At the PBE level, rhombohedral indium oxide shows a total-energy difference E − E_Ia3̄ of 29.58 meV per atom.